Formula, Symmetry, Theory, Calculated least direct gap [eV]
YTeBr, Pmmn, r²SCAN+D4, 1.79